DFT results

As vacancy with extra F near the As-terminated GaAs(001)/Al$_{2}$O$_{3}$ interface, 0.7 Å deep in GaAs, interface 1, top As-terminated GaAs(001)/Al$_{2}$O$_{3}$ interface
functional: r2SCAN
remark: one site in one model; one charge is only metastable; its depth differs with its charge; the same calculation in HSE06 missed its lab check
thermodynamic charge-state transition energy (+2/0) from the valence band top of GaAs: -0.42 eV
thermodynamic charge-state transition energy (+1/0) from the valence band top of GaAs: -1.16 eV

arsenic on the gallium site near the HfO$_{2}$/GaAs(110) interface, 1.1 Å into the GaAs from interface 2, the lower (110) face of GaAs against HfO$_{2}$, site bonded to 3 As + 1 O
functional: TASK
remark: one site in one model; a metastable level in HSE06; includes a wider rearrangement of the stack; not converged with the cell's size; the same calculation in HSE06 missed its lab check
thermodynamic charge-state transition energy (0/-1) from the valence band top of GaAs: 0.97 eV